| formula | space group | system | method | remark | result |
|---|---|---|---|---|---|
| gaseous F3NO | - | name: trifluoramine oxide | G0W0@ωB97X-D3(BJ)//ωB97X-D3(BJ) | not checked against measurements | binding energy of occupied level 4, counted from the highest, with levels of like energy grouped 20.5 eV; binding energy of occupied level 5, counted from the highest, with levels of like energy grouped 22.4 eV; binding energy of occupied level 6, counted from the highest, with levels of like energy grouped 26.0 eV; binding energy of occupied level 7, counted from the highest, with levels of like energy grouped 37.7 eV; binding energy of occupied level 8, counted from the highest, with levels of like energy grouped 39.1 eV |
| beta-gallium(III) oxide | C2/m | substitutional phosphorus impurity at the oxygen site, O site type: 3 × Ga at mean 1.91 Å, spin polarization 0 μB at q = +1 and 1 μB at q = 0, metastable minimum used for q = +1 | DD-r²SCAN | one charge is never the lowest (negative U) | configuration-coordinate difference ΔQ between the q = +1 and q = 0 equilibrium geometries 6.04 amu^½ Å; maximum atomic displacement between charge states +1 and 0 0.94 Å |
| reaction Mo(PhEt)2* + O* → Mo(PhEt)* + cyclo[C(CH2CH3)CHCH(O)CHCHCH]* on Mo(111) | - | PhEt: ethylbenzene | harmonic transition-state theory on optB88-vdW//rev-vdW-DF2 | the same calculation in rev-vdW-DF2 missed its lab check on barriers; an adsorbate's ring lies on the surface, and has nearly left its metal; the barrier may be far too high, as the path may not begin at the reactant's lowest pose; only an estimate, as no saddle converged | log10(kf/s⁻¹) at 200 °C, per site at unit coverages 6.3; log10(kf/s⁻¹) at 300 °C, per site at unit coverages 7.4; log10(kf/s⁻¹) at 400 °C, per site at unit coverages 8.1 |
| solid Fe(C17H23)2 (C17H23 has SMILES Cc1ccc(C)[c-]2c(C(C)C)cc(C(C)C)c12) | - | P-1 molecular crystal with 4 formula units in the primitive unit cell | rev-vdW-DF2 | this method missed its lab check on differences between like compounds; this functional's sublimation energies depend on the pseudopotentials | static energy of sublimation ΔE_sub, phonons and molecular vibrations excluded 152.3 kJ/mol; estimated sublimation enthalpy ΔH_sub at 298 K (static ΔE_sub − 2RT) 147.4 kJ/mol; negative of the intermolecular lattice energy 157.7 kJ/mol; energy change on relaxing an isolated molecule from its crystal geometry -5.4 kJ/mol |